When gaseous AlCl(NH3) (name: amminechloroaluminium) is calculated with G0W0@ωB97X-D3(BJ)//ωB97X-D3(BJ) (remark: not checked against measurements), the binding energy of occupied level 2 counted down from the HOMO, degenerate levels counted once is 11.0 eV, the binding energy of occupied level 3 counted down from the HOMO, degenerate levels counted once is 12.4 eV, the binding energy of occupied level 4 counted down from the HOMO, degenerate levels counted once is 14.6 eV, the binding energy of occupied level 5 counted down from the HOMO, degenerate levels counted once is 18.4 eV, the binding energy of occupied level 6 counted down from the HOMO, degenerate levels counted once is 23.6 eV and the binding energy of occupied level 7 counted down from the HOMO, degenerate levels counted once is 29.4 eV.

We ran G0W0@ωB97X-D3(BJ)//ωB97X-D3(BJ) on gaseous InCl2(NMe2) (name: dichloro(dimethylamido)indium) (remark: not checked against measurements) and found that its binding energy of occupied level 2 counted down from the HOMO, degenerate levels counted once is 11.4 eV, its binding energy of occupied level 3 counted down from the HOMO, degenerate levels counted once is 11.6 eV, its binding energy of occupied level 4 counted down from the HOMO, degenerate levels counted once is 12.1 eV, its binding energy of occupied level 5 counted down from the HOMO, degenerate levels counted once is 12.3 eV, its binding energy of occupied level 6 counted down from the HOMO, degenerate levels counted once is 12.5 eV and its binding energy of occupied level 7 counted down from the HOMO, degenerate levels counted once is 13.6 eV.

We ran G0W0@ωB97X-D3(BJ)//ωB97X-D3(BJ) on gaseous GaMe2(OAc) (name: (acetato)dimethylgallium) (remark: not checked against measurements) and found that its binding energy of occupied level 2 counted down from the HOMO, degenerate levels counted once is 11.0 eV, its binding energy of occupied level 3 counted down from the HOMO, degenerate levels counted once is 11.3 eV, its binding energy of occupied level 4 counted down from the HOMO, degenerate levels counted once is 13.8 eV, its binding energy of occupied level 5 counted down from the HOMO, degenerate levels counted once is 14.0 eV, its binding energy of occupied level 6 counted down from the HOMO, degenerate levels counted once is 14.1 eV and its binding energy of occupied level 7 counted down from the HOMO, degenerate levels counted once is 14.7 eV.

We ran G0W0@ωB97X-D3(BJ)//ωB97X-D3(BJ) on gaseous Ga(CF3)3 (name: tris(trifluoromethyl)gallium) (remark: not checked against measurements) and found that its binding energy of occupied level 2 counted down from the HOMO, degenerate levels counted once is 15.0 eV, its binding energy of occupied level 3 counted down from the HOMO, degenerate levels counted once is 15.6 eV, its binding energy of occupied level 4 counted down from the HOMO, degenerate levels counted once is 16.2 eV, its binding energy of occupied level 5 counted down from the HOMO, degenerate levels counted once is 17.2 eV, its binding energy of occupied level 6 counted down from the HOMO, degenerate levels counted once is 19.6 eV and its binding energy of occupied level 7 counted down from the HOMO, degenerate levels counted once is 20.4 eV.